MnVO4 (P-1) by r²SCAN+U => formation energy -2.19 eV per atom